Simulation summary

| compound | method | Y-C distance to the leaving ligand in the reactant [Å] | total Wiberg-Mayer bond order to the leaving ligand | relaxed force constant of the bond that breaks [N/m] | Bader charge on the leaving ligand in the reactant [e] | electronic dissociation energy to unrelaxed fragments [kJ/mol] |
|---|---|---|---|---|---|---|
| gas-phase reaction YCp2(tBu) → YCp2 + tBu | PBE0-D3(BJ) | 2.396 | 0.64 | 134 | -0.64 | 275 |